First-principles data

Q: What does r2SCAN+rVV10 give for PtSnSe₄ [C2/m]?
A: The root-mean-square displacement of platinum atoms along a at 298 K is 0.087 Å, the square root of the b-axis mean-square displacement of Pt at 298 K is 0.065 Å, the rms thermal displacement of Pt atoms parallel to c at 298 K is 0.068 Å, the root-mean-square displacement of tin atoms along a at 298 K is 0.121 Å, the square root of the b-axis mean-square displacement of Sn at 298 K is 0.079 Å and the rms thermal displacement of Sn atoms parallel to c at 298 K is 0.078 Å.

Task: estimate the r2SCAN result for PbB₄O₇ [Pmn2₁].
Answer: root-mean-square displacement of lead atoms along a at 298 K 0.077 Å, square root of the b-axis mean-square displacement of Pb at 298 K 0.095 Å, rms thermal displacement of Pb atoms parallel to c at 298 K 0.080 Å, root-mean-square displacement of boron atoms along a at 298 K 0.059 Å, square root of the b-axis mean-square displacement of B at 298 K 0.059 Å and rms thermal displacement of B atoms parallel to c at 298 K 0.059 Å

Task: estimate the r2SCAN result for Ag₃Mn₃TiS₈ [R3̄m].
Answer: rms thermal displacement of Ag atoms parallel to c at 298 K 0.120 Å, rms thermal displacement of Ag atoms normal to the c axis at 298 K 0.165 Å, rms thermal displacement of Mn atoms parallel to c at 298 K 0.120 Å, rms thermal displacement of Mn atoms normal to the c axis at 298 K 0.098 Å, rms thermal displacement of Ti atoms parallel to c at 298 K 0.232 Å and rms thermal displacement of Ti atoms normal to the c axis at 298 K 0.137 Å

Task: estimate the r2SCAN result for CuZn₂AlSe₄ [I4̄2m].
Answer: rms thermal displacement of Se atoms parallel to c at 298 K 0.095 Å and rms thermal displacement of Se atoms normal to the c axis at 298 K 0.094 Å

Task: estimate the r2SCAN+rVV10 result for PtSn₃S₈ [R3̄m].
Answer: rms thermal displacement of Pt atoms parallel to c at 298 K 0.104 Å, rms thermal displacement of Pt atoms normal to the c axis at 298 K 0.066 Å, rms thermal displacement of Sn atoms parallel to c at 298 K 0.130 Å, rms thermal displacement of Sn atoms normal to the c axis at 298 K 0.077 Å, rms thermal displacement of S atoms parallel to c at 298 K 0.111 Å and rms thermal displacement of S atoms normal to the c axis at 298 K 0.089 Å

Task: estimate the r2SCAN result for Yb2Sn [P63/mmc].
Answer: rms thermal displacement of Yb atoms parallel to c at 298 K 0.127 Å, rms thermal displacement of Yb atoms normal to the c axis at 298 K 0.115 Å, rms thermal displacement of Sn atoms parallel to c at 298 K 0.109 Å and rms thermal displacement of Sn atoms normal to the c axis at 298 K 0.095 Å

Task: estimate the r2SCAN result for CaGa2S4 [Cccm].
Answer: root-mean-square displacement of calcium atoms along a at 298 K 0.134 Å, square root of the b-axis mean-square displacement of Ca at 298 K 0.117 Å, rms thermal displacement of Ca atoms parallel to c at 298 K 0.110 Å, root-mean-square displacement of gallium atoms along a at 298 K 0.078 Å, square root of the b-axis mean-square displacement of Ga at 298 K 0.105 Å and rms thermal displacement of Ga atoms parallel to c at 298 K 0.106 Å

Q: What does r2SCAN give for Zn2PN3 [Cmc21]?
A: The root-mean-square displacement of zinc atoms along a at 298 K is 0.071 Å, the square root of the b-axis mean-square displacement of Zn at 298 K is 0.070 Å, the rms thermal displacement of Zn atoms parallel to c at 298 K is 0.071 Å, the root-mean-square displacement of phosphorus atoms along a at 298 K is 0.053 Å, the square root of the b-axis mean-square displacement of P at 298 K is 0.051 Å and the rms thermal displacement of P atoms parallel to c at 298 K is 0.051 Å.

Task: estimate the r2SCAN result for Ta₇Co₆ μ phase.
Answer: rms thermal displacement of Ta atoms parallel to c at 298 K 0.063 Å, rms thermal displacement of Ta atoms normal to the c axis at 298 K 0.062 Å, rms thermal displacement of Co atoms parallel to c at 298 K 0.070 Å and rms thermal displacement of Co atoms normal to the c axis at 298 K 0.063 Å

Q: What does r2SCAN give for HfTi₂Ni₃PdAs₄ [Pm]?
A: The root-mean-square displacement of nickel atoms along a at 298 K is 0.084 Å, the square root of the b-axis mean-square displacement of Ni at 298 K is 0.075 Å, the rms thermal displacement of Ni atoms parallel to c at 298 K is 0.075 Å, the root-mean-square displacement of palladium atoms along a at 298 K is 0.074 Å, the square root of the b-axis mean-square displacement of Pd at 298 K is 0.087 Å and the rms thermal displacement of Pd atoms parallel to c at 298 K is 0.074 Å.

Task: estimate the r2SCAN result for Rb₃AuGe₄ [Pmmn].
Answer: root-mean-square displacement of germanium atoms along a at 298 K 0.163 Å, square root of the b-axis mean-square displacement of Ge at 298 K 0.158 Å and rms thermal displacement of Ge atoms parallel to c at 298 K 0.119 Å

Q: What does r2SCAN give for Cs₂Al₂O(PO₄)₂ [P1̄]?
A: The root-mean-square displacement of phosphorus atoms along a at 298 K is 0.088 Å, the square root of the b-axis mean-square displacement of P at 298 K is 0.106 Å, the rms thermal displacement of P atoms parallel to c at 298 K is 0.103 Å, the root-mean-square displacement of oxygen atoms along a at 298 K is 0.130 Å, the square root of the b-axis mean-square displacement of O at 298 K is 0.142 Å and the rms thermal displacement of O atoms parallel to c at 298 K is 0.137 Å.

Q: What does r2SCAN give for BaZn₂(AsO₄)₂ [R3̄]?
A: The rms thermal displacement of Ba atoms parallel to c at 298 K is 0.116 Å, the rms thermal displacement of Ba atoms normal to the c axis at 298 K is 0.105 Å, the rms thermal displacement of Zn atoms parallel to c at 298 K is 0.107 Å, the rms thermal displacement of Zn atoms normal to the c axis at 298 K is 0.078 Å, the rms thermal displacement of As atoms parallel to c at 298 K is 0.085 Å and the rms thermal displacement of As atoms normal to the c axis at 298 K is 0.068 Å.

Q: What does r2SCAN+rVV10 give for BaSrMgAsP [Cmc2₁]?
A: The root-mean-square displacement of magnesium atoms along a at 298 K is 0.093 Å, the square root of the b-axis mean-square displacement of Mg at 298 K is 0.100 Å, the rms thermal displacement of Mg atoms parallel to c at 298 K is 0.114 Å, the root-mean-square displacement of arsenic atoms along a at 298 K is 0.088 Å, the square root of the b-axis mean-square displacement of As at 298 K is 0.097 Å and the rms thermal displacement of As atoms parallel to c at 298 K is 0.092 Å.

Q: What does r2SCAN+U give for Li2MnBr4 [Cmmm]?
A: The root-mean-square displacement of bromine atoms along a at 298 K is 0.132 Å, the square root of the b-axis mean-square displacement of Br at 298 K is 0.131 Å and the rms thermal displacement of Br atoms parallel to c at 298 K is 0.129 Å.

Q: What does r2SCAN+rVV10 give for Ag₂CdP₂S₆ [C2/c]?
A: The root-mean-square displacement of silver atoms along a at 298 K is 0.132 Å, the square root of the b-axis mean-square displacement of Ag at 298 K is 0.134 Å, the rms thermal displacement of Ag atoms parallel to c at 298 K is 0.280 Å, the root-mean-square displacement of cadmium atoms along a at 298 K is 0.130 Å, the square root of the b-axis mean-square displacement of Cd at 298 K is 0.120 Å and the rms thermal displacement of Cd atoms parallel to c at 298 K is 0.145 Å.

Q: What does r2SCAN+U give for ZrTaVO6 [P42nm]?
A: The rms thermal displacement of Zr atoms parallel to c at 298 K is 0.060 Å, the rms thermal displacement of Zr atoms normal to the c axis at 298 K is 0.074 Å, the rms thermal displacement of Ta atoms parallel to c at 298 K is 0.056 Å, the rms thermal displacement of Ta atoms normal to the c axis at 298 K is 0.065 Å, the rms thermal displacement of V atoms parallel to c at 298 K is 0.055 Å and the rms thermal displacement of V atoms normal to the c axis at 298 K is 0.064 Å.

Q: What does r2SCAN give for Ba₂YAlO₅ [P2₁/c]?
A: The root-mean-square displacement of barium atoms along a at 298 K is 0.085 Å, the square root of the b-axis mean-square displacement of Ba at 298 K is 0.099 Å, the rms thermal displacement of Ba atoms parallel to c at 298 K is 0.093 Å, the root-mean-square displacement of yttrium atoms along a at 298 K is 0.081 Å, the square root of the b-axis mean-square displacement of Y at 298 K is 0.062 Å and the rms thermal displacement of Y atoms parallel to c at 298 K is 0.069 Å.

Q: What does r2SCAN give for In₆WO₁₂ [R3̄]?
A: The rms thermal displacement of In atoms parallel to c at 298 K is 0.069 Å, the rms thermal displacement of In atoms normal to the c axis at 298 K is 0.073 Å, the rms thermal displacement of W atoms parallel to c at 298 K is 0.058 Å, the rms thermal displacement of W atoms normal to the c axis at 298 K is 0.059 Å, the rms thermal displacement of O atoms parallel to c at 298 K is 0.078 Å and the rms thermal displacement of O atoms normal to the c axis at 298 K is 0.086 Å.

Q: What does r2SCAN give for CsNaTiO₃ [Cmcm]?
A: The root-mean-square displacement of cesium atoms along a at 298 K is 0.117 Å, the square root of the b-axis mean-square displacement of Cs at 298 K is 0.120 Å, the rms thermal displacement of Cs atoms parallel to c at 298 K is 0.103 Å, the root-mean-square displacement of sodium atoms along a at 298 K is 0.107 Å, the square root of the b-axis mean-square displacement of Na at 298 K is 0.121 Å and the rms thermal displacement of Na atoms parallel to c at 298 K is 0.109 Å.

Q: What does r2SCAN+rVV10 give for 3R-MoSe2 [R3m]?
A: The rms thermal displacement of Mo atoms parallel to c at 298 K is 0.080 Å, the rms thermal displacement of Mo atoms normal to the c axis at 298 K is 0.064 Å, the rms thermal displacement of Se atoms parallel to c at 298 K is 0.083 Å and the rms thermal displacement of Se atoms normal to the c axis at 298 K is 0.075 Å.

Q: What does r2SCAN+rVV10 give for Cs2Mn3S4 [Ibam]?
A: The root-mean-square displacement of cesium atoms along a at 298 K is 0.136 Å, the square root of the b-axis mean-square displacement of Cs at 298 K is 0.130 Å, the rms thermal displacement of Cs atoms parallel to c at 298 K is 0.132 Å, the root-mean-square displacement of manganese atoms along a at 298 K is 0.104 Å, the square root of the b-axis mean-square displacement of Mn at 298 K is 0.107 Å and the rms thermal displacement of Mn atoms parallel to c at 298 K is 0.114 Å.

Task: estimate the r2SCAN+U result for Cs2VF6 [Immm].
Answer: root-mean-square displacement of fluorine atoms along a at 298 K 0.202 Å, square root of the b-axis mean-square displacement of F at 298 K 0.194 Å and rms thermal displacement of F atoms parallel to c at 298 K 0.189 Å

Q: What does r2SCAN give for Ca₂CuZn₂P₃ [P6₃/mmc]?
A: The rms thermal displacement of P atoms parallel to c at 298 K is 0.089 Å and the rms thermal displacement of P atoms normal to the c axis at 298 K is 0.075 Å.

Task: estimate the r2SCAN+rVV10 result for Ba3Sn2S7 [P21/c].
Answer: root-mean-square displacement of sulfur atoms along a at 298 K 0.130 Å, square root of the b-axis mean-square displacement of S at 298 K 0.143 Å and rms thermal displacement of S atoms parallel to c at 298 K 0.125 Å

Q: What does r2SCAN give for ScGeSbO6 [P42nm]?
A: The rms thermal displacement of Sc atoms parallel to c at 298 K is 0.053 Å, the rms thermal displacement of Sc atoms normal to the c axis at 298 K is 0.066 Å, the rms thermal displacement of Ge atoms parallel to c at 298 K is 0.048 Å, the rms thermal displacement of Ge atoms normal to the c axis at 298 K is 0.056 Å, the rms thermal displacement of Sb atoms parallel to c at 298 K is 0.045 Å and the rms thermal displacement of Sb atoms normal to the c axis at 298 K is 0.052 Å.

Task: estimate the r2SCAN result for CaSc₂O₄ [Pnma].
Answer: root-mean-square displacement of oxygen atoms along a at 298 K 0.076 Å, square root of the b-axis mean-square displacement of O at 298 K 0.069 Å and rms thermal displacement of O atoms parallel to c at 298 K 0.073 Å

Task: estimate the r2SCAN+rVV10 result for CO₂ [P4₂/mnm].
Answer: rms thermal displacement of C atoms parallel to c at 298 K 0.185 Å, rms thermal displacement of C atoms normal to the c axis at 298 K 0.201 Å, rms thermal displacement of O atoms parallel to c at 298 K 0.218 Å and rms thermal displacement of O atoms normal to the c axis at 298 K 0.224 Å

Q: What does r2SCAN give for CaMgGe [Pnma]?
A: The root-mean-square displacement of calcium atoms along a at 298 K is 0.097 Å, the square root of the b-axis mean-square displacement of Ca at 298 K is 0.103 Å, the rms thermal displacement of Ca atoms parallel to c at 298 K is 0.099 Å, the root-mean-square displacement of magnesium atoms along a at 298 K is 0.102 Å, the square root of the b-axis mean-square displacement of Mg at 298 K is 0.096 Å and the rms thermal displacement of Mg atoms parallel to c at 298 K is 0.098 Å.

Q: What does r2SCAN+U give for Ca3MnO4 [C2/m]?
A: The root-mean-square displacement of oxygen atoms along a at 298 K is 0.078 Å, the square root of the b-axis mean-square displacement of O at 298 K is 0.079 Å and the rms thermal displacement of O atoms parallel to c at 298 K is 0.079 Å.

Q: What does r2SCAN give for MgGaRhO₄ [Imma]?
A: The root-mean-square displacement of magnesium atoms along a at 298 K is 0.064 Å, the square root of the b-axis mean-square displacement of Mg at 298 K is 0.068 Å, the rms thermal displacement of Mg atoms parallel to c at 298 K is 0.070 Å, the root-mean-square displacement of gallium atoms along a at 298 K is 0.060 Å, the square root of the b-axis mean-square displacement of Ga at 298 K is 0.058 Å and the rms thermal displacement of Ga atoms parallel to c at 298 K is 0.060 Å.

Task: estimate the r2SCAN result for glauberite Na₂Ca(SO₄)₂.
Answer: root-mean-square displacement of sodium atoms along a at 298 K 0.139 Å, square root of the b-axis mean-square displacement of Na at 298 K 0.152 Å, rms thermal displacement of Na atoms parallel to c at 298 K 0.141 Å, root-mean-square displacement of calcium atoms along a at 298 K 0.097 Å, square root of the b-axis mean-square displacement of Ca at 298 K 0.086 Å and rms thermal displacement of Ca atoms parallel to c at 298 K 0.115 Å